{"compound": "rock-salt zinc sulfide", "space_group": "Fm-3m", "method": "MACE-MPA-0 (machine-learned potential)", "structural energy difference relative to the P63mc form [meV/atom]": 308.8}
{"compound": "tungsten mononitride", "space_group": "P63/mmc", "method": "r²SCAN", "remark": "doubtful: it includes the strain energy of another functional's geometry", "structural energy difference relative to the P63mc form [meV/atom]": -8.67}
{"compound": "tin disulfide", "space_group": "I-42d", "method": "PBE+D3(BJ)", "structural energy difference relative to the P63mc form [meV/atom]": 113.2}
{"compound": "NiAs-type magnesium sulfide", "method": "r2SCAN+D3(BJ)", "structural energy difference relative to the P63mc form [meV/atom]": -34.86}
{"compound": "B1 silicon carbide", "method": "PET-OMAD-S (machine-learned potential)", "structural energy difference relative to the P63mc form [meV/atom]": 657.4}
{"compound": "CdS", "space_group": "R3m", "method": "r²SCAN", "structural energy difference relative to the P63mc form [meV/atom]": 0.21}
{"compound": "magnesium selenide", "space_group": "R3m", "method": "PBE", "structural energy difference relative to the P63mc form [meV/atom]": -1.82}
{"compound": "molybdenum mononitride", "space_group": "P63mc", "system": "B4-type starting model", "method": "r²SCAN", "remark": "doubtful: it includes the strain energy of another functional's geometry", "structural energy difference relative to the P63mc form [meV/atom]": 279.1}